First-principles data

compound  system  functional  remark  charge state stable throughout the bandgap of 4H-SiC [e]
Si dangling bond (backed by three C) with added OH near the interface of nitrided SiO2 on the polar faces of 4H-SiC  0.7 Å inside 4H-SiC at interface 1 with nitrided SiO2 (Si face, (0001))  DFT-r2SCAN  one site in one model; shallow levels aren't counted; a lower structure may be missing; its depth differs with its charge  0.00